DFT results

[DFT (r2SCAN)] Mg2NSc6 in Fm-3m, cubic, (111) facet, terminated by Sc3Mg over N: electron work function = 4.02 eV
[DFT (r2SCAN)] GeLa in Cmcm, orthorhombic, (010) facet, terminated by La over 2 Ge: electron work function = 1.99 eV
[DFT (r2SCAN)] AlNi4PPd in P4/mmm, tetragonal, (100) facet, terminated by half a layer of Ni2Al over Ni2PdP: electron work function = 4.43 eV
[DFT (r2SCAN)] FeNi2O6Pd in R3, rhombohedral, (10-11) facet, terminated by Ni over O: electron work function = 4.74 eV
[DFT (r2SCAN)] Ga3Pt5 in Cmmm, orthorhombic, (221) facet, terminated by PtGa over Pt3Ga: electron work function = 5.08 eV
[DFT (r2SCAN)] CaIrO6Sc in P-31c, trigonal, (0001) facet, terminated by 3 O over ScIr: electron work function = 7.66 eV
[DFT (r2SCAN)] NdOs4P12 in Im-3, cubic, (110) facet, terminated by 2 P over Os2P2: electron work function = 4.85 eV
[DFT (r2SCAN)] AsNiS in P213, cubic, (100) facet, terminated by AsS over 2 Ni: electron work function = 5.03 eV
[DFT (r2SCAN)] HfNZr in P3m1, trigonal, (10-10) facet, terminated by Hf over N: electron work function = 3.89 eV
[DFT (r2SCAN)] As2CaRu2 in I4/mmm, tetragonal, (101) facet, terminated by half a layer of Ca over Ru: electron work function = 3.46 eV
[DFT (r2SCAN)] COZr6 in R32, rhombohedral, (10-11) facet, terminated by half a layer of Zr over C, Zr, Zr and Zr: electron work function = 3.17 eV
[DFT (r2SCAN)] Ag2LaSn2Y in P3m1, trigonal, (0001) facet, terminated by La over Sn: electron work function = 3.02 eV